[hybrid DFT (HSE06)] B-niobium(V) oxide (No. 15), substitutional Na on the Nb site (NaNb) (remark: this charge state isn't settled): shortest Na–O separation, defect charge +4 = 2.16 Å, Na displacement from the ideal lattice site, charge state +4 = 0.07 Å, shortest Na–O separation, defect charge +1 = 2.17 Å, Na displacement from the ideal lattice site, charge state +1 = 0.31 Å, shortest Na–O separation, defect charge 0 = 2.19 Å, Na displacement from the ideal lattice site, charge state 0 = 0.20 Å